* L12 TiCo₃ (space group Pm3̄m, #221), +1.5% biaxial strain in the (001) plane: AM05+SOC density of states within about 0.2 eV of the Fermi energy 1.235 states/eV per atom, maximum local spin moment 1.149 μB, maximum absolute site-resolved orbital moment m_orb 0.064 μB
* hexagonal RuB (space group P6̄m2, #187): r²SCAN density of states within about 0.2 eV of the Fermi energy 0.260 states/eV per atom, Fermi-surface average of v_F 7.050 10⁵ m/s, G_Hill 192.5 GPa, Hill-averaged Young's modulus 482.1 GPa, elastic tensor component C11 562.5 GPa, elastic tensor component C12 191.0 GPa